First-principles data

1. interstitial H near the interface of Al2O3 on cation-terminated In0.5Ga0.5As(001), 7.3 Å into the In0.5Ga0.5As from interface 1, the upper cation-terminated (001) face of In0.5Ga0.5As against Al2O3, bonded to 1 As at charge +1, bonded to 1 Ga at charge -1: HISS (remark: one site in one model; one charge is only metastable; the same calculation in HSE06 missed its lab check) defect transition level (+1/0) above E_V of In0.5Ga0.5As 1.25 eV, defect transition level (+1/-1) above E_V of In0.5Ga0.5As 0.96 eV
2. Ga on the As sublattice near the interface of an In0.5Ga0.5As film pseudomorphic to InP(001), at a depth of 9.6 Å in the In0.5Ga0.5As from interface 2, with 2 Ga + 2 In as nearest neighbors: HISS (remark: one site in one model; one charge is only metastable; the same calculation in HSE06 missed its lab check) defect transition level (-1/-2) above E_V of In0.5Ga0.5As 0.93 eV
3. As vacancy near the interface of pseudomorphic In0.5Al0.5As on In0.5Ga0.5As(001), at a depth of 8.1 Å in the In0.5Al0.5As from interface 2, with 2 Al + 2 In as nearest neighbors: HISS (remark: one site in one model; one charge is only metastable; includes a wider rearrangement of the stack; the same calculation in HSE06 missed its lab check) defect transition level (-1/-2) above E_V of In0.5Ga0.5As 1.48 eV